Simulation summary

compound; space group; case; method; remark; result
a-In-Zn-O (cation ratio In:Zn = 1:3); -; O atom (bonded to 1 In and 3 Zn at 1.95 to 2.08 Å), quenched structure 3, no defects; r²SCAN with semicore states; "such values missed their lab check; a learned potential made the glass"; ¹⁷O quadrupolar coupling constant C_Q 2.01 MHz
Ni2TaAl; Fm-3m; -; RPBE; "not checked against measurements; the lattice has imaginary phonons at 295 K in one or more functionals"; ρ₀λ product (constant mean free path approximation) 12.3 ×10⁻¹⁶ Ω m²
Mn at the Σ5 (210)[001] symmetric tilt grain boundary in fcc Rh; -; substituting for Rh, 1.24 solute atoms per nm²; LDA + Landauer transport; "the same calculation in r2SCAN missed its lab check on pure metals' clean boundaries; what a magnetic solute adds depends strongly on the functional; may not be converged"; "spin-resolved specific resistance (spin up) 0.685 fΩ m²; AR_↓ 0.728 fΩ m²"
amorphous Si3N4, surface groups: 4.3 NH2/nm² + 4.3 NH/nm²; -; "(cyclopentadienyl)tris(dimethylamido)hafnium adsorbed on a full inhibitor layer of CF3COOH (bound by CF3COOH + NH2* → C2O2F3* + NH3; 3.4 per nm²), less one molecule per cell,, 1.16 nm² surface unit cell, gas-phase pressure of 10 Pa"; transition-state theory on ωB97M-V//r²SCAN+rVV10; "not checked against measurements; one patch of a glass that a learned potential made; the slab has a lower form; with estimated vibrations"; log₁₀ of the equilibrium fractional surface coverage of the undissociated molecule at 250 °C, reactions excluded -5.4